DFT results

HgIn2Te3Se in Cm by RPA@r2SCAN → formation energy referenced to the P-42m phases of HgIn2Se4 and HgIn2Te4 6.921 meV per atom